{"formula": "orthorhombic PtSi", "sg": "Pnma", "case": "under +3% shear between [001] and [100]", "xc": "r²SCAN", "average DOS within approximately ±0.2 eV of the Fermi level [states/eV per atom]": 0.221}
{"formula": "hexagonal WPI", "sg": "P-6m2", "xc": "DFT-LDA", "average DOS within approximately ±0.2 eV of the Fermi level [states/eV per atom]": 0.550}
{"formula": "monoclinic Al7Ir", "sg": "C2/m", "case": "at 3 GPa", "xc": "GGA-PBEsol", "average DOS within approximately ±0.2 eV of the Fermi level [states/eV per atom]": 0.416}
{"formula": "InTi2C MAX phase", "xc": "WC", "average DOS within approximately ±0.2 eV of the Fermi level [states/eV per atom]": 0.309}
{"formula": "Laves phase CsBi2", "sg": "Fd-3m", "xc": "AM05+SOC", "remark": "doubtful: the k-mesh, or the interpolation on it, may be too coarse", "average DOS within approximately ±0.2 eV of the Fermi level [states/eV per atom]": 0.548}
{"formula": "Y2TiAlO6", "sg": "Fm-3m", "xc": "LAK", "average DOS within approximately ±0.2 eV of the Fermi level [states/eV per atom]": 0.404, "spin polarisation in the vicinity of the Fermi level [%]": 79.10, "maximum local spin moment [Bohr magnetons]": 0.548}
{"formula": "InTe", "sg": "Fm-3m", "case": "+1% biaxial strain in the (001) plane", "xc": "DFT-LDA", "average DOS within approximately ±0.2 eV of the Fermi level [states/eV per atom]": 0.436, "strain energy per atom [meV atom⁻¹]": 1.505, "half-trace of the in-plane stress tensor (compression negative) [GPa]": 1.009}
{"formula": "cubic NiPtSi", "sg": "F-43m", "case": "at 10 GPa", "xc": "AM05", "average DOS within approximately ±0.2 eV of the Fermi level [states/eV per atom]": 0.564, "mean Fermi velocity ⟨v_F⟩ [10⁵ m/s]": 7.061}